Compound	Space group	System	Method	Surface energy [J/m²]
Ba4Nb2O9(10-14)	P6_3/m, #176	-	r2SCAN	0.7
CuPt-ordered InGaP2	R3m	(01-18) surface	r2SCAN	0.8